DFT results

Calculations on a Fm-3m Pd(111) contact on P6$_3$/mmc InSe(0001) with r²SCAN+rVV10 with HSE06 band edges (remark: this method failed a lab check: a barrier's change between two metals on one substrate) yield an E$_c$ − E$_F$ at the interface of 0.178 eV and an E$_F$ − E$_v$ at the interface of 0.944 eV.

Calculations on a P6$_3$/mmc Ti(10-10) contact on Fm-3m NaBr(100) with r²SCAN+rVV10 with HSE06 band edges (remark: this method failed a lab check: a barrier's change between two metals on one substrate) yield an E$_c$ − E$_F$ at the interface of 0.952 eV and an E$_F$ − E$_v$ at the interface of 4.39 eV.